When TaNi5Be2 (space group Cmmm) is calculated with DFT-r2SCAN, the formation energy is -0.14 eV/atom.